Computed values

## zinc-blende BP, substitutional F impurity at the P site, neutral, F relaxed off the site, 1e20 defects/cm³
PBEsol (partly with r²SCAN force constants) + T-matrix and Boltzmann transport results
remark: the same calculation in r2SCAN missed its lab check; from a small supercell, whose images affect the defect strongly
LTC at room temperature with the defect modelled solely by its mass difference ΔM: 424 W/mK
lattice thermal conductivity κ_L at room temperature including only the force-constant perturbation of the defect: 131 W/mK

## alpha-Ga2O3, substitutional Sb impurity at the Ga site, charge +2, no free-carrier scattering, 1e20 defects/cm³, averaged over directions
r²SCAN + T-matrix and Boltzmann transport results
remark: this method missed its lab check on dopants that give free carriers; the defect's scattering is probably a little low
lattice thermal conductivity κ_L at room temperature including only the force-constant perturbation of the defect: 15.5 W/mK

## diamond (C), Nb substitutional, charge -1, 2 unpaired electrons, no free-carrier scattering, 1e20 defects/cm³
PBEsol (partly with r²SCAN force constants) + T-matrix and Boltzmann transport results
remark: the same calculation in r2SCAN missed its lab check on dopants that give free carriers; leaves out scattering by the defect's spin or reorientation; from a small supercell, whose images affect the defect strongly
LTC at room temperature with the defect modelled solely by its mass difference ΔM: 561 W/mK
lattice thermal conductivity κ_L at room temperature including only the force-constant perturbation of the defect: 631 W/mK

## 3C-CSi [F-43m], substitutional Fe impurity at the C site, charge +1, 1 unpaired electron, Fe relaxed off the site, like an interstitial beside a vacancy, no free-carrier scattering
HSE06 (partly with r²SCAN force constants) + T-matrix and Boltzmann transport results
remark: the same calculation in r2SCAN missed its lab check on dopants that give free carriers; the defect's scattering is probably a little low; leaves out scattering by the defect's spin or reorientation; may not be converged in the phonon mesh; rough, as it's largely extrapolated to long waves; from a small supercell, whose images affect the defect strongly
phonon thermal conductivity at room temperature and a defect density of 1 × 10²¹ cm⁻³: 64.3 W/mK

## OZn, substitutional P impurity at the Zn site, charge +3, no free-carrier scattering, 1e20 defects/cm³, averaged over directions
HSE06 (partly with r²SCAN force constants) + T-matrix and Boltzmann transport results
remark: the same calculation in r2SCAN missed its lab check on dopants that give free carriers; the defect's scattering is probably a little low
lattice thermal conductivity κ_L at room temperature including only the force-constant perturbation of the defect: 23.9 W/mK

## wurtzite AlN [P63mc], As on N's site, charge +2, 2 unpaired electrons, no free-carrier scattering, 1e20 defects/cm³, averaged over directions
r²SCAN + T-matrix and Boltzmann transport results
remark: this method missed its lab check on dopants that give free carriers; the defect's scattering is probably a little low; leaves out scattering by the defect's spin or reorientation; rough, as its electronic state depends on the k-points
lattice thermal conductivity κ_L at room temperature including only the force-constant perturbation of the defect: 89.9 W/mK

## BN [F-43m], As on N's site, neutral
HSE06 (partly with r²SCAN force constants) + T-matrix and Boltzmann transport results
remark: the same calculation in r2SCAN missed its lab check
phonon thermal conductivity at room temperature and a defect density of 1 × 10¹⁷ cm⁻³: 900 W/mK
κ_ph (T = 300 K, n_def = 1 × 10¹⁸ cm⁻³): 863 W/mK
lattice heat conductivity for 1 × 10¹⁹ defects per cubic centimeter at room temperature: 696 W/mK
phononic thermal conductivity at room temperature with 1 × 10²⁰ defects per cubic centimeter: 360 W/mK
phonon thermal conductivity at room temperature and a defect density of 1 × 10²¹ cm⁻³: 116 W/mK

## GaInO4Zn [R3m], substitutional Y impurity at the Zn site, ordered model, charge +1, no free-carrier scattering, 1e20 defects/cm³
PBEsol (partly with r²SCAN force constants) + T-matrix and Boltzmann transport results
remark: the same calculation in r2SCAN missed its lab check on dopants that give free carriers; the defect's scattering is probably a little low; the real, disordered material conducts heat much less well
300 K lattice thermal conductivity k_⊥c: 21.1 W/mK
phonon thermal conductivity parallel to the c-axis at room temperature: 16.1 W/mK